Simulation summary

r²SCAN gives Rb2ZrCl4Br2 in I4/m a volume of 32 Å³/atom.